crystal & symmetry & case & theory & remark & result \\
\hline
corundum (alumina) & - & substitutional La impurity at the Al site next to a substitutional Cl impurity at the O site (La_Al–Cl_O), charge 0, spin 1/2, about C1 symmetry, nucleus: Cl with 3 Al at 2.13 to 2.25 Å and 1 La at 2.61 Å, part of the defect, 2.61 Å from the atom with the most spin & HSE06 & this charge is never the stable one; the sign means little, as η is near 1 & quadrupolar coupling constant CQ of chlorine-35 16.4 MHz; quadrupole asymmetry parameter 0.96 \\
molybdenite (molybdenum disulfide) & P6₃/mmc & substitutional Ti impurity at the Mo site (Ti_Mo), net spin 1 μB at charge -1 and 0 μB at charge -2 & DD-r2SCAN & an unsure charge correction; such values missed their lab check & reorganization energy in charge state -1, from the optimized geometry of charge state -2 0.02 eV; Huang–Rhys factor for lattice relaxation after the charge-state change -2 → -1, evaluated in charge state -1 0.59; effective vibrational quantum ħΩ at charge -1 along the generalized coordinate Q between charge states -1 and -2 28 meV; reorganization energy in charge state -2, from the optimized geometry of charge state -1 0.02 eV; Huang–Rhys factor for lattice relaxation after the charge-state change -1 → -2, evaluated in charge state -2 0.58; effective vibrational quantum ħΩ at charge -2 along the generalized coordinate Q between charge states -1 and -2 28 meV \\
alpha-quartz silica & - & substitutional S impurity at the O site next to a substitutional Ga impurity at the Si site (S_O–Ga_Si), charge 0, spin 1/2, about C1 symmetry & DD-PBE0 on HSE06 geometries & - & N↑ − N↓ summed over all Ga atoms -0.01 electrons; N↑ − N↓ summed over all O atoms 0.12 electrons; N↑ − N↓ summed over all S atoms 0.88 electrons; N↑ − N↓ summed over all Si atoms 0.01 electrons \\
slab model of the orthorhombic Pca21 Hf₀.₅Zr₀.₅O₂ (010) surface (free-standing, 5 cation layers) & - & polar axis c, Hf and Zr in alternate planes, bare & r2SCAN+rVV10 & not checked against measurements; it may have no barrier to the lower form; only metastable & magnitude of the out-of-plane cation–anion polar displacement at the film center 0.007 Å \\
second transition state in the aqueous cleavage of the Si-N bond of Si(CH3)(OH)2-NHSiH3 (a cluster model of SiCN) by HF with H3PO4 & - & 3 further explicit waters, etchant at 1 mol/L, its parts already together, associative path; at this point: Si-N breaks & ωB97M-V/SMD//B3LYP-D4 & - & Wiberg index of the scissile Si–N bond to the leaving group 0.20; charge of the central Si in Knizia's intrinsic atomic orbital scheme 1.82 e; charge of the departing N atom in the intrinsic atomic orbital basis -0.97 e \\
WO₂Cl₂(g) + (CH₃)₃CNH₂(g) → WO₂((CH₃)₃CNH)Cl(g) + HCl(g) & - & - & PBE0-D3(BJ)//ωB97X-D3(BJ) & the same calculation in ωB97M-V missed its lab check on transition metals' reaction enthalpies & enthalpy change of the reaction at 298 K 10.5 kJ mol⁻¹ \\
the gas-phase protolysis Ta(NH2)2Cl3 + NH3 → Ta(NH2)3Cl2 + HCl & - & - & ωB97M-V//ωB97X-D3(BJ) & - & Eckart-barrier tunneling enhancement factor at the highest saddle point at 100 °C 1; Eckart-barrier tunneling enhancement factor at the highest saddle point at 200 °C 1; Eckart-barrier tunneling enhancement factor at the highest saddle point at 300 °C 1; Eckart-barrier tunneling enhancement factor at the highest saddle point at 400 °C 1 \\
4H-SiC (P63mc) with Be on 6.25% of the C sites (3.0×10²¹ cm⁻³) & - & periodic array of neutral dopants, site beside 4 Si (quasi-cubic), at the undoped r2SCAN lattice, site symmetry 3m, no spin-orbit coupling & TASK on r2SCAN geometries & not checked against measurements; another form is close in energy, and other methods may prefer it; the valence band edge is ill-defined & calculated mean energy of the minority-spin Be p level in the gap relative to the VBM 0.75 eV; calculated lowest energy of the minority-spin Be p-like state in the forbidden gap, measured from the valence-band maximum 0.18 eV; calculated top of the minority-spin Be p impurity band in the band gap, measured from the valence band maximum 1.03 eV; fractional occupation of the minority-spin Be p level within the gap 100 %; Be weight of the minority-spin Be p gap level 28 % \\
Cu(P(CH3)3)(acac) adsorbed on Al-terminated θ-CuAl2(001) precovered with 15.9 Al per nm² & - & 1.83 nm² cell, acac: acetylacetonate & rev-vdW-DF2 & an adsorbed state may be short-lived & Cu–P bond length in the adsorbate 2.28 Å; longest carbon-phosphorus bond length in the adsorbate 1.84 Å \\
cassiterite (tin dioxide) & - & substitutional vanadium impurity at the Sn site, net spin 0 μB at charge +1 and 1 μB at charge 0 & HISS & such values missed their lab check & reorganization energy in charge state +1, from the optimized geometry of charge state 0 1.00 eV; Huang–Rhys factor for lattice relaxation after the charge-state change 0 → +1, evaluated in charge state +1 27; effective vibrational quantum ħΩ at charge +1 along the generalized coordinate Q between charge states +1 and 0 31 meV; reorganization energy in charge state 0, from the optimized geometry of charge state +1 1.43 eV; Huang–Rhys factor for lattice relaxation after the charge-state change +1 → 0, evaluated in charge state 0 42; effective vibrational quantum ħΩ at charge 0 along the generalized coordinate Q between charge states +1 and 0 29 meV \\
[Fe(C₂H₃O₂)₃(H₂O)₃] dissolved in water & - & octahedral, sextet, ligand bound by 3 carboxyl O; ligand, in any protonation state: acetate & ωB97M-V/SMD//B3LYP-D4 with no outer waters & - & orbital energy of the HOMO -10.458 eV; LUMO energy level (E_LUMO, potentially a diffuse state) -1.307 eV; solvation energy ΔE_solv in implicit solvent -91.0 kJ mol⁻¹; dipole moment μ 2.94 D \\
alpha-germanium & - & P–vacancy pair (v_Ge–P_Ge), at the measured lattice, charge -2, spin 1/2, about Cs symmetry, nucleus: Ge with 4 Ge at 2.45 to 2.49 Å, 4.33 Å from the atom with the most spin, mean of 2 alike & DD-PBE0 on HSE06 geometries & probably depends on the cell's size; sensitive to the k-mesh; the isotropic part lacks core polarization & isotropic component of the germanium-73 hyperfine tensor -7.80 MHz; ⁷³Ge anisotropic hf coupling A_aniso (A∥ = A_iso + 2A_aniso) -1.97 MHz \\
hafnon (hafnium silicate) & - & H in an interstitial position next to a substitutional Ti impurity at the Hf site (Hᵢ–Ti_Hf), charge +1 & r²SCAN & such values missed their lab check & initial-state O 1s ΔBE referenced to the defect-free host (1 atom, distance to defect center 2.9 Å, algebraic minimum over 2 nonequivalent sites at that distance) 0.49 eV; initial-state chemical shift of the oxygen 1s binding energy, referenced to the perfect lattice, for the atom with the higher value of 2 distinct kinds lying 2.9 Å from the centre of the defect 0.93 eV; initial-state O 1s BE shift vs. pristine bulk (one atom, 3.0 Å from defect center) 0.53 eV; initial-state O 1s BE shift vs. pristine bulk (one atom, 3.2 Å from defect center) 0.35 eV; initial-state O 1s BE shift vs. pristine bulk (one atom, 3.5 Å from defect center) 0.42 eV; initial-state O 1s BE shift vs. pristine bulk (one atom, 3.7 Å from defect center) 0.54 eV \\
substitutional Ti on the Ni sublattice at the Σ5 (210)/[001] STGB in fluorite NiSi₂ & - & one solute atom per 1.30 nm² & r²SCAN & not checked against measurements & segregation energy from its most stable form, off the lattice sites beside an empty Ni site, in bulk NiSi2 (negative if bound) (most stable site) -2.05 eV \\
an As dangling bond (backed by one As, one Ga and one In) near the interface of Al2O3 on As-terminated In0.5Ga0.5As(001) & - & 1.3 Å into the In0.5Ga0.5As from interface 1, the upper As-terminated (001) face of In0.5Ga0.5As against Al2O3, total charge 0, reaction: As-H → bare As + H on a nearby anion & r2SCAN + harmonic transition-state theory & one path at one site in one model; only H's modes are counted; no tunnelling; not checked against measurements & H/D KIE for the forward step at 125 °C 2.1; H/D KIE for the forward step at 400 °C 1.7 \\
zinc-blende GaAs & F-43m & Si on As's site next to a vacancy of As, net spin 1 μB at charge +1 and 0 μB at charge 0 & r2SCAN + one-dimensional multiphonon theory with HSE06 coupling & one charge is never the lowest (negative U); one vibration describes it poorly; one charge would lose its carrier to a band; other routes probably dominate; such values missed their lab check badly, and real capture can be far faster & direct nonradiative multiphonon electron capture cross section at T = 300 K, initial charge state +1 6.2e-20 cm² \\
amorphous multicomponent oxide with In, Ga and Zn cations in a mole ratio of 1:4:1 & - & Ga atom (bonded to 4 O at 1.85 to 1.86 Å), defect-free, quenched sample 6 & r2SCAN with semicore states & such values missed their lab check; a learned potential made the glass & C_Q(⁷¹Ga) -12.0 MHz \\
Ti diffusion along the Σ3 (110) twist grain boundary in bcc Mo & - & - & RPBE & the same calculation in r2SCAN missed its lab check & E_segr vs the solute in its ground-state site in bulk Mo (<0 = bound) 0.14 eV \\
reaction (Cp)* → CHCHCHCHCH* on Co/Si-terminated CoSi2(110) & - & - & optB88-vdW//rev-vdW-DF2 & the same calculation in rev-vdW-DF2 missed its lab check & energy barrier for the surface reaction from the adsorbed initial state 0.94 eV \\
clean Si0.5Ge0.5(001)-2×1 & - & band of the Si-B stretch of BH2 bonded to Si (one mode per cell) at the reacting site after the step BH3(g) → BH2* + H* (at the two atoms of one dimer (bare Si and bare Si)), 2.5 nm² cell & rev-vdW-DF2 & the product may have lower forms & bond length averaged over the stretching bonds 1.947 Å \\
tetragonal ordered In₀.₅Al₀.₅P & P-4m2 & Cl in an interstitial position (Clᵢ) & DD-RSH-CAM & a lower state may be missing; this method missed its lab check & highest stable charge state 1 e; lowest thermodynamically stable charge state -1 e \\
hydroxylated bixbyite Y₂O₃(111) surface with 3.1 bridging OH/nm² & - & band of the symmetric C-H stretch of CH3 bonded to Si (3 modes per cell) at the reacting site after the step O-H* + SiMe3(NMe2) → O-SiMe3* + HNMe2, 1.9 nm² cell & r2SCAN+rVV10 & not checked against measurements; the product may have lower forms & infrared band strength per cell for out-of-plane polarisation 4.1 km/mol \\
the first transition state in the aqueous cleavage of the Si-N bond of Si(NH2)(OH)2-NHSiH3 (a cluster model of silicon nitride) by HF with HCl & - & 3 further explicit waters, etchant at 1 mol/L, its parts already together, associative path; at this point: Si-F forms and H transfer & ωB97M-V/SMD//B3LYP-D4 & - & Wiberg index of the scissile Si–N bond to the leaving group 0.81; charge of the central Si in Knizia's intrinsic atomic orbital scheme 1.86 e; charge of the departing N atom in the intrinsic atomic orbital basis -1.19 e; Si-F Wiberg bond order (forming bond) 0.14 \\
ferroelectric orthorhombic hafnium oxide & - & substitutional Ta impurity at the Hf site next to a substitutional Sr impurity at the Hf site (Ta_Hf–Sr_Hf), in its lowest form at each charge & DD-r2SCAN & not checked against measurements & transition level ε(-/2-) measured from the VBM 5.36 eV; pressure coefficient of ε(-1/-2) − EV 18 meV/GPa; pressure coefficient of the depth of the (-1/-2) charge transition level below the conduction band edge -7 meV/GPa \\
amorphous In-Zn oxide (In:Zn = 1:2) & - & O atom (bonded to 1 In and 3 Zn; 3.00 Å from the defect) at an O vacancy (charge 0; the missing O was bonded to 4 Zn; nearest metals Zn at 1.4 Å, Zn at 1.6 Å, Zn at 1.7 Å, Zn at 2.3 Å and Zn at 3.1 Å) & LAK on r2SCAN geometries & such values missed their lab check; a learned potential made the glass & nuclear quadrupole coupling constant C_Q of ¹⁷O -2.89 MHz \\
surface reaction CCCHCHCHCO_ads → CHCHCHCC_ads + CO_ads over Ir(100) & - & - & rev-vdW-DF2 & not checked against measurements & reaction energy E_rxn, non-interacting separate adsorbates -0.94 eV \\
bulk PbF2 & Fm-3m & etch reaction PbF2(s) + 2 pyridine(g) → PbF2(py)2(g) (py = pyridine) & rev-vdW-DF2//r2SCAN+rVV10 & only r2SCAN+rVV10 has a lab check's verdict & energy of the overall reaction per atom removed 0.86 eV \\
a bilayer of GaSe-type Ga2SSe (S-Ga-Ga-Se from the bottom) on H-MoTe2 in AbA BaaB stacking & - & sites lettered from the bottom, anions in capitals, strained to a common lattice & optB86b-vdW & not checked against measurements & VBM relative to the vacuum level above -4.898 eV; EC − E_vac,top -3.909 eV \\
first transition state in the aqueous cleavage of the Si-Si bond of SiH(SiH3)(OH)-SiH3 (a cluster model of silicon) by HF2⁻ with NH4⁺ & - & 3 further explicit waters, etchant at 1 mol/L, its parts already together, associative path; at this point: Si-F forms and 2 H transfers & B3LYP-D4/C-PCM & - & Si-Si bond distance (bond to the leaving group) 2.345 Å; magnitude of the imaginary wavenumber 121 cm⁻¹; internuclear distance of the nascent Si–F bond 2.248 Å; angle between the forming bond and the leaving-group bond 79 degrees \\
F/Si(100)-(2×1) with F-Si-Si-F dimers & - & etch step (*Si)2(*SiF)SiF + NF3(g) → (*Si)(*SiF)SiF2 + *Si(NF2) (NF3 breaking the Si-Si back bond), 1.18 nm² cell & r2SCAN+rVV10 & not checked against measurements; other bonds change too & E(product) − E(separated reactants) -1.90 eV \\
transition state of the gas-phase reaction Ru(cymene) + Si(OH)3(Si(OH)3) → Ru(Si(OH)3)2(cymene) & - & singlet path; second reactant: a molecular model of an oxygen vacancy, which is an Si-Si bond; surface modeled: silica; cymene: p-cymene & ωB97X-D3(BJ) & - & magnitude of the imaginary wavenumber 207 cm⁻¹; ruthenium–oxygen interatomic distance for the additional bond joining the reactants 2.29 Å; Ru-O Mayer bond order (extra bond between the reactants) 0.22; overall charge on the first reactant's atoms by Hirshfeld (stockholder) partitioning 0.25 e \\
monoclinic InGaZnO₄ (IGZO) & P2/m & substitutional Li impurity at the Zn site next to a substitutional F impurity at the O site (Li_Zn–F_O), with its cations ordered, on the O site with 3 In + 1 Zn neighbours at a mean 2.12 Å, net spin 2 μB at charge +2 and 1 μB at charge +1 & DD-r2SCAN + one-dimensional multiphonon theory with HSE06 coupling & from an extrapolated curve; such values missed their lab check badly, and real capture can be far faster & σp(T = 300 K) for direct multiphonon capture of a hole at a defect of charge +1 3.8e-19 cm² \\